Computed values

Nb2Ni3S8 [Pbam] | DFT (r2SCAN) | electron effective mass along [001] 0.28 m_e | electron mass parallel to the b-axis 5.8 m_e | electron effective mass along [100] 9.0 m_e
Ba2MnS3 [Cmcm] | r²SCAN+rVV10 | electron effective mass along [100] 0.44 m_e | electron mass parallel to the b-axis 0.72 m_e | electron effective mass along [001] 0.79 m_e
Cu2Mn3Cr(PO4)6 [#1] | r²SCAN+U | electron effective mass me* (2° off the b-axis) 2.5 m_e | effective electron mass at 18° to the a* axis 12 m_e | effective electron mass at 2° to the ab-plane normal 36 m_e
RbTlGeS3 [#12] | r²SCAN+rVV10 | electron mass parallel to the b-axis 0.79 m_e | electron effective mass at 17° from the a axis 0.93 m_e | effective electron mass at 17° to the ab-plane normal 2.4 m_e